- beta-Si3N4, Fe_Si, charge -2, spin 2, about Cs symmetry, nucleus: N with 2 Si at 1.64 to 1.65 Å and 1 Fe at 1.95 Å, 1.95 Å from the atom with the most spin, mean of 2 alike: HSE06 ¹⁴N A-tensor eigenvalue of smallest magnitude 0.39 MHz, principal component of A(¹⁴N) with the second-largest magnitude 1.42 MHz, largest-magnitude principal value of the ¹⁴N hyperfine tensor 2.34 MHz, core spin-polarisation contribution to the ¹⁴N Fermi contact term -0.53 MHz